DFT results

## ZrCp(NMe2)3 adsorbed on bare W(110), coverage 0.88 per nm², intact
r2SCAN+rVV10 results
minimum N-W distance between adsorbate N and surface W: 2.26 Å
minimum H-W distance between adsorbate H and surface W: 2.13 Å
maximum change in Zr–N bond length upon adsorption: 0.175 Å
maximum change in Zr–C bond length upon adsorption: 0.110 Å
maximum change in C–H bond length upon adsorption: 0.035 Å